formula & symmetry & case & functional & remark & formation energy per atom [eV per atom] & observed \\
\hline
V$_2$TiReS$_8$ & Pm & - & LDA & doubtful: it includes the strain energy of another functional's geometry & -1.3 & - \\
Hf2ZrSiC4 & P3m1 & P3m1 order with 30% unlike pairs & SevenNet-0 (machine-learned potential) & - & -0.2 & - \\
RbKZnSe & F$\bar{4}$3m & - & AM05 & - & -0.5 & - \\
Ti2Rh2Co2ZnAl & Fmm2 & - & SevenNet-l3i5 (machine-learned potential) & - & -0.7 & - \\
ordered Mg$_{0.5}$Cd$_{0.5}$TlF$_3$ & P4/mmm & - & GGA-PBEsol & - & -2.4 & - \\
ordered MnP$_{0.25}$As$_{0.75}$ & Pm & - & GGA-PBEsol & - & -0.4 & - \\
AlGaNAs & Pmm2 & Pmm2 order with 22% unlike pairs & SCAN & doubtful: it includes the strain energy of another functional's geometry & -0.4 & - \\
84R-SiC & R3m & - & GAM & - & -0.1 & SiC (phase not stated): formation enthalpy = -65.3 kJ/mol (298 K) \\
V2ZrPd4Ge2Si2 & Immm & - & TM & doubtful: it includes the strain energy of another functional's geometry & -0.6 & - \\
MgAlB$_4$ & P6/mmm & - & r2SCAN+D3(BJ) & doubtful: it includes the strain energy of another functional's geometry & -0.2 & - \\
Zr$_2$MnIr$_2$RuAl$_2$ & P$\bar{4}$m2 & - & r²SCAN & doubtful & -0.8 & - \\
ordered PbSe$_{0.5}$Te$_{0.5}$ & Pmn2$_1$ & - & rev-vdW-DF2 & - & -0.5 & - \\
TaRhAuZn & I$\bar{4}$m2 & - & GGA-PBEsol & - & -0.2 & - \\
ordered Rb$_{1.5}$K$_{0.5}$CuSb & Pm & - & AM05 & doubtful: it includes the strain energy of another functional's geometry & -0.2 & - \\
Na$_2$SiS$_3$ & C2/m & - & SG4 & - & -0.9 & - \\
InCoSb & F$\bar{4}$3m & - & GGA-PBEsol & - & 0.0 & - \\